First-principles data

Cu3TaTe2Se2 [Cmm2]
functional: r2SCAN+rVV10
mean net atomic charge of Cu from Bader analysis: 0.23 e
mean net atomic charge of Ta from Bader analysis: 1.52 e
mean net atomic charge of Te from Bader analysis: -0.42 e
mean net atomic charge of Se from Bader analysis: -0.70 e

C$_{10}$H$_9$Mo$_2$N$_3$O$_8$ [#2]
functional: r2SCAN+rVV10
calculated VBM–CBM gap: 2.76 eV

La$_5$Sn$_2$Te$_2$ [#64]
functional: r2SCAN+rVV10
bulk modulus: 53 GPa

Mg3NiAg2In3 [P-62m]
functional: r²SCAN
small-sphere absorption in water over the 400–700 nm range: 9.7 μm²/μm³
small-sphere absorption in water over the 700–1350 nm range: 4.3 μm²/μm³

Co$_2$Ni$_8$Zn [#12]
functional: r²SCAN
local magnetic moment on Co: 2.03 μ_B
local magnetic moment on Zn: -0.04 μ_B

LiYb2F7 [Cmm2]
functional: r²SCAN
energy above the convex hull: 70 meV per atom
E$_{coh}$: 5.06 eV atom⁻¹
ρ: 5.04 g/cm^3
formation energy with SOC: -3.905 eV atom⁻¹

BaLa$_2$Cu$_6$ [#191]
functional: r²SCAN
Cu 3d PDOS per atom integrated over occupied states: 9.8
band center ε_3d − E$_F$ of occupied Cu states: -3.11 eV

Sc$_5$GaAl$_2$ [#140]
functional: r²SCAN
shortest Al–Al bond length: 2.82 Å
shortest Sc–Al bond length: 2.87 Å
shortest Sc–Ga bond length: 2.97 Å

LaAlTe$_2$ [#6]
functional: r2SCAN+rVV10
energy above the convex hull: 54 meV per atom
E$_{coh}$: 4.48 eV atom⁻¹
ρ: 5.97 g/cm^3
formation energy with SOC: -1.227 eV atom⁻¹

BaEr2CoO5 [Immm]
functional: r2SCAN+U
elastic modulus c$_{11}$: 297 GPa
elastic modulus c$_{12}$: 55.4 GPa
elastic modulus c$_{13}$: 119 GPa
elastic modulus c$_{22}$: 297 GPa
elastic modulus c$_{23}$: 74.2 GPa
elastic modulus c$_{33}$: 253 GPa

HfTiZn$_2$ [#225]
functional: r²SCAN
spectral reflectance R(λ) at 450 nm: 51 %
spectral reflectance R(λ) at 550 nm: 52 %
spectral reflectance R(λ) at 633 nm: 54 %
spectral reflectance R(λ) at 650 nm: 54 %

V5Mn3 [P4/mmm]
functional: r²SCAN
real part of the relative permittivity at 633 nm: 5.0
imaginary permittivity ε″ at 633 nm: 26